Q: What does harmonic transition-state theory on r2SCAN+rVV10//rev-vdW-DF2 give for the reaction MoCl4* + B* → MoCl3* + BCl* on Mo(110) precovered with 23.2 B per nm² (1.12 nm² cell) (remark: the same calculation in rev-vdW-DF2 missed its lab check on clean surfaces' barriers; an adsorbed state may be short-lived; the barrier may be too high, as the path starts above the reactants' lowest state; may be too fast, as any rise to the separated fragments isn't counted)?
A: The log10 of the site-normalized forward rate constant in s⁻¹ at unit coverages, 200 °C is 0.4, the log10 of the site-normalized forward rate constant in s⁻¹ at unit coverages, 300 °C is 2.6 and the log10 of the site-normalized forward rate constant in s⁻¹ at unit coverages, 400 °C is 4.2.